α-cristobalite SiO2(101) with 4.9 Si-H per nm², etch step (*O)3SiH + HF(g) + HF(g) → (*O)3SiF + HF(g) + H2(g) (HF replacing H, with a second HF as the proton's relay), 1.63 nm² cell
functional: r²SCAN+rVV10
position of the slab's highest occupied electronic level after the step and loss of any gaseous product (vacuum level set to zero): -8.30 eV
vacuum-aligned lowest unoccupied level of the product slab, free of gaseous products: -0.94 eV
outward surface dipole change per cell from before to after the step, with any gas-phase product removed: -0.15 e Å